LAK on r²SCAN geometries predicts that an In atom (bonded to 6 O; 4.00 Å from the defect) at interstitial H (charge -1; as H on metal; nearest metals In at 1.8 Å, In at 2.2 Å, In at 2.8 Å, In at 3.0 Å and In at 3.3 Å) in amorphous In-Zn oxide (In:Zn = 5:1) (remark: such values missed their lab check, which had only other elements; a learned potential made the glass; the structure isn't a minimum in HSE06; usually not the lowest form at this charge) has a C_Q (e²qQ/h) of ¹¹⁵In of -263 MHz.
HSE06 on r²SCAN geometries predicts that an In atom (with a share of the trapped electrons; neighbours O at 2.14, 2.29, 2.37 and 2.49 Å; H at 2.03 Å; nearest metal Ga at 2.77 Å; 1.65 Å from the defect) at an O vacancy holding one H (charge -1; as H on metal; the missing O was bonded to 1 In and 2 Ga; nearest metals In at 1.7 Å, Ga at 1.9 Å, Ga at 2.4 Å, In at 3.2 Å and Ga at 3.4 Å) in a-InGaO (In:Ga = 2:1) (remark: such values missed their lab check, which had only other elements; a learned potential made the glass; it may ionize in a larger cell; metals trap two of the electrons, and in HSE06 such forms are almost never as stable as charge +1) has a C_Q (e²qQ/h) of ¹¹⁵In of -258 MHz and a quadrupolar asymmetry parameter η_Q of 0.77.
HSE06 on r²SCAN geometries gives an In atom (bonded to 5 O; 2.68 Å from the defect) at interstitial H (charge +1; as a hydroxyl; nearest metals Zn at 2.3 Å, Zn at 2.4 Å, In at 2.7 Å, Zn at 2.9 Å and In at 2.9 Å) in a-InZnO (In:Zn = 2:1) (remark: such values missed their lab check, which had only other elements; a learned potential made the glass) a C_Q (e²qQ/h) of ¹¹⁵In of 125 MHz.
LAK on r²SCAN geometries predicts that an In atom (bonded to 6 O; 3.34 Å from the defect) at an O vacancy with one H 2.3 Å away (charge -1; as H on metal; the missing O was bonded to 3 In and 1 Ga; the metals nearest to the vacant site are Ga at 1.8 Å, In at 2.1 Å, In at 2.3 Å, In at 2.7 Å and Zn at 3.0 Å) in amorphous InGaZnO_x (In/Ga/Zn molar ratio 3/1/2) (remark: such values missed their lab check, which had only other elements; a learned potential made the glass; the structure isn't a minimum in HSE06; it may ionize in a larger cell; metals trap two of the electrons, and in HSE06 such forms are almost never as stable as charge +1) has a C_Q (e²qQ/h) of ¹¹⁵In of -308 MHz.
r²SCAN predicts that an In atom (bonded to 5 O; to 6 O without the defect; 2.55 Å from the defect) at an O vacancy holding two H (charge +2; as one H on metal and a hydroxyl; the missing O was bonded to 2 In and 1 Ga; nearest metals Ga at 1.8 Å, In at 2.1 Å, In at 2.5 Å, Ga at 2.9 Å and Zn at 3.1 Å) in amorphous InGaZnO_x (In/Ga/Zn molar ratio 2/3/1) (remark: such values missed their lab check, which had only other elements; a learned potential made the glass) has a C_Q (e²qQ/h) of ¹¹⁵In of 252 MHz and a quadrupolar asymmetry parameter η_Q of 0.53.
HSE06 on r²SCAN geometries predicts that an In atom (bonded to 6 O; 2.58 Å from the defect) at interstitial H (charge -1; as a hydroxyl; nearest metals In at 2.5 Å, In at 2.6 Å, In at 2.7 Å, In at 2.8 Å and In at 2.9 Å) in amorphous In₂O₃ (remark: such values missed their lab check, which had only other elements; a learned potential made the glass; it may ionize in a larger cell; metals trap two of the electrons, and in HSE06 such forms are almost never as stable as charge +1; includes a lasting rearrangement of the glass) has a C_Q (e²qQ/h) of ¹¹⁵In of 301 MHz.
r²SCAN with semicore states predicts that an In atom (bonded to 5 O at 2.03 to 2.23 Å) in amorphous In-Ga oxide (In:Ga = 1:2) (defect-free, quenched sample 7) (remark: such values missed their lab check, which had only other elements; a learned potential made the glass) has a C_Q (e²qQ/h) of ¹¹⁵In of -305 MHz.
LAK on r²SCAN geometries predicts that an In atom (bonded to 6 O at 2.08 to 2.26 Å) in a-InGaO (In:Ga = 1:5) (defect-free, quenched sample 3) (remark: such values missed their lab check, which had only other elements; a learned potential made the glass; the sign means little, as η is near 1) has a C_Q (e²qQ/h) of ¹¹⁵In of 136 MHz.
r²SCAN predicts that an In atom (bonded to 5 O and 1 H; to 6 O without the defect; 2.14 Å from the defect) at an O vacancy holding one H (charge -1; as H on metal; the missing O was bonded to 3 In and 1 Ga; nearest metals Ga at 1.5 Å, In at 2.4 Å, In at 2.4 Å, In at 2.5 Å and Ga at 3.6 Å) in a-InGaO (In:Ga = 1:1) (remark: such values missed their lab check, which had only other elements; a learned potential made the glass; it may ionize in a larger cell; metals trap two of the electrons, and in HSE06 such forms are almost never as stable as charge +1) has a C_Q (e²qQ/h) of ¹¹⁵In of -461 MHz and a quadrupolar asymmetry parameter η_Q of 0.20.
LAK on r²SCAN geometries predicts that an In atom (bonded to 6 O; 3.29 Å from the defect) at an O vacancy (charge +2; the missing O was bonded to 3 In and 1 Ga; nearest metals In at 2.2 Å, In at 2.3 Å, Ga at 2.4 Å, In at 2.5 Å and In at 3.3 Å) in amorphous In-Ga-Zn oxide (In:Ga:Zn = 2:1:1) (remark: such values missed their lab check, which had only other elements; a learned potential made the glass; the sign means little, as η is near 1) has a C_Q (e²qQ/h) of ¹¹⁵In of 168 MHz.
HSE06 on r²SCAN geometries gives an In atom (with a share of the trapped electrons; neighbours O at 2.23, 2.29, 2.30 and 2.39 Å; nearest metal In at 3.07 Å; 1.78 Å from the defect) at an O vacancy with one H 2.2 Å away (charge -1; as H on metal; the missing O was bonded to 4 In; the metals nearest to the vacant site are In at 1.8 Å, In at 2.0 Å, In at 2.4 Å, In at 2.6 Å and In at 3.7 Å) in amorphous InGaZnO_x (In/Ga/Zn molar ratio 3/1/1) (remark: such values missed their lab check, which had only other elements; a learned potential made the glass; it may ionize in a larger cell; metals trap two of the electrons, and in HSE06 such forms are almost never as stable as charge +1) a C_Q (e²qQ/h) of ¹¹⁵In of 247 MHz and a quadrupolar asymmetry parameter η_Q of 0.21.
HSE06 on r²SCAN geometries gives an In atom (bonded to 5 O; 3.00 Å from the defect) at interstitial H (charge +1; as a hydroxyl; nearest metals In at 2.7 Å, In at 2.8 Å, In at 3.0 Å, Ga at 3.2 Å and Ga at 3.3 Å) in low-density a-InGaZnO₄ model with ρ = 5.53 g·cm⁻³ (remark: such values missed their lab check, which had only other elements; a learned potential made the glass; includes a lasting rearrangement of the glass) a C_Q (e²qQ/h) of ¹¹⁵In of 286 MHz.
HSE06 on r²SCAN geometries predicts that an In atom (bonded to 5 O; 2.53 Å from the defect) at interstitial H (charge +1; as a hydroxyl; nearest metals Ga at 2.4 Å, In at 2.5 Å, In at 2.8 Å, In at 2.9 Å and In at 3.0 Å) in amorphous InGaZnO_x (In/Ga/Zn molar ratio 3/2/1) (remark: such values missed their lab check, which had only other elements; a learned potential made the glass) has a C_Q (e²qQ/h) of ¹¹⁵In of -174 MHz.
r²SCAN with semicore states predicts that an In atom (bonded to 5 O at 2.08 to 2.42 Å) in amorphous InGaZnO_x (In/Ga/Zn molar ratio 2/1/3) (defect-free, quenched sample 4) (remark: such values missed their lab check, which had only other elements; a learned potential made the glass) has a C_Q (e²qQ/h) of ¹¹⁵In of 292 MHz.
LAK on r²SCAN geometries gives an In atom (bonded to 6 O; 2.37 Å from the defect) at interstitial H (charge -1; as a hydroxyl; nearest metals In at 2.4 Å, In at 2.5 Å, In at 2.7 Å, In at 2.9 Å and Ga at 3.2 Å) in amorphous InGaZnO_x (In/Ga/Zn molar ratio 10/1/1) (remark: such values missed their lab check, which had only other elements; a learned potential made the glass; it may ionize in a larger cell; metals trap two of the electrons, and in HSE06 such forms are almost never as stable as charge +1; includes a lasting rearrangement of the glass) a C_Q (e²qQ/h) of ¹¹⁵In of -116 MHz.
r²SCAN gives an In atom (bonded to 6 O; 3.62 Å from the defect) at interstitial H (charge -1; as a hydroxyl; nearest metals Zn at 2.5 Å, Zn at 2.6 Å, Zn at 2.6 Å, Zn at 2.6 Å and In at 2.7 Å) in amorphous InGaZnO_x (In/Ga/Zn molar ratio 1/1/2) (remark: such values missed their lab check, which had only other elements; a learned potential made the glass; it may ionize in a larger cell; metals trap two of the electrons, and in HSE06 such forms are almost never as stable as charge +1; includes a lasting rearrangement of the glass) a C_Q (e²qQ/h) of ¹¹⁵In of 127 MHz and a quadrupolar asymmetry parameter η_Q of 0.53.